titanium adatom on aluminum (110) | transition-state theory on RPBE with r2SCAN+rVV10's prefactor (remark: the same calculation in r2SCAN+rVV10 missed its lab check on barriers; the adatom is metastable, as it's lower once it enters or rearranges the surface; the prefactor is assumed, and may be tenfold off; only a scale, as the barrier is under 3 kT) | rate per path of exchange with a surface atom (250 °C) 4.3e+11 s⁻¹ | rate per path of exchange with a surface atom (400 °C) 8e+11 s⁻¹
a single W adatom on Cu(100) with Cr in a quarter of its top layer | transition-state theory on RPBE (remark: not checked against measurements; the adatom is metastable, as it's lower once it enters or rearranges the surface; functionals disagree on its spin; the added element's arrangement is assumed; the prefactor is assumed, and may be tenfold off) | rate per path of exchange with a surface atom (25 °C) 870 s⁻¹ | rate per path of exchange with a surface atom (100 °C) 100000 s⁻¹ | rate per path of exchange with a surface atom (250 °C) 2.6e+07 s⁻¹ | rate per path of exchange with a surface atom (400 °C) 6.1e+08 s⁻¹